First-principles data

Compound, Space group, Functional, Result
Ti₃Fe₅P₄, No. 6, r2SCAN, mean Bader basin volume V_Bader of Ti 9.3 Å³; mean Bader basin volume V_Bader of Fe 10.9 Å³; mean Bader basin volume V_Bader of P 15.9 Å³
Nb₇V, No. 139, r2SCAN, mean Bader basin volume V_Bader of Nb 18.1 Å³; mean Bader basin volume V_Bader of V 14.1 Å³
Y2AuAl3, Cm, r2SCAN, mean Bader basin volume V_Bader of Y 16.6 Å³; mean Bader basin volume V_Bader of Au 33.9 Å³; mean Bader basin volume V_Bader of Al 19.7 Å³
C₁₂H₂₀CuN₁₂Na₂O₁₈, No. 2, r²SCAN+rVV10, mean Bader basin volume V_Bader of Na 8.5 Å³; mean Bader basin volume V_Bader of Cu 11.5 Å³; mean Bader basin volume V_Bader of C 3.8 Å³; mean Bader basin volume V_Bader of O 17.7 Å³; mean Bader basin volume V_Bader of N 12.7 Å³; mean Bader basin volume V_Bader of H 2.0 Å³